Computed values

r2SCAN+U run on Fe9Ti7O24 (P1) finished: heat of formation = -2.5 eV per atom
r2SCAN+rVV10 run on tetragonal K3P7 (#76) finished: heat of formation = -0.5 eV per atom
r²SCAN run on Y6GeS5 (C2/m) finished: heat of formation = -2.1 eV per atom
r²SCAN run on orthorhombic CaCu3O4 (#65) finished: heat of formation = -1.3 eV per atom
r2SCAN+rVV10 run on triclinic C15H10ClFO (#2) finished: heat of formation = -0.1 eV per atom
r²SCAN run on orthorhombic MgGa3Sn (#59) finished: heat of formation = 0.1 eV per atom
r2SCAN+rVV10 run on triclinic C15H13ClN2O2 (#2) finished: heat of formation = -0.1 eV per atom
r²SCAN run on orthorhombic BaSb2Xe5F22 (#69) finished: heat of formation = -1.8 eV per atom
r2SCAN+rVV10 run on orthorhombic KPtPaSe3 (#63) finished: heat of formation = -1.3 eV per atom
r2SCAN+rVV10 run on cubic Y6ScSe8 (#225) finished: heat of formation = -2.1 eV per atom
r2SCAN+rVV10 run on C30H22Cl2N2O4Pt (P-1) finished: heat of formation = -0.1 eV per atom
r²SCAN run on tetragonal Sc2GaSn3 (#141) finished: heat of formation = -0.5 eV per atom
r²SCAN run on rhombohedral YRh3 (#166) finished: heat of formation = -0.6 eV per atom
r2SCAN+rVV10 run on monoclinic NaV5Te8 (#8) finished: heat of formation = -0.6 eV per atom
r²SCAN run on monoclinic CaNiCu (#8) finished: heat of formation = -0.1 eV per atom
r2SCAN+rVV10 run on tetragonal AlSnSe2 (#140) finished: heat of formation = -0.7 eV per atom